Simulation summary

vdW-DF run on Mo2MgCaN6 in P1, (010) biaxial strain, ε∥ = +2%, ε⊥ = 0 finished: calculated Eg^dir = 0.397 eV